Calculated properties

Task: estimate the DFT-r2SCAN result for Zn4TlP3 in R-3m.
Answer: ε_1 at 633 nm 17 and imaginary part of the relative permittivity at 633 nm 2.7

Task: estimate the DFT-r2SCAN result for Pd6Cu5In in Cmmm.
Answer: ε_1 at 633 nm -9.9 and imaginary part of the relative permittivity at 633 nm 18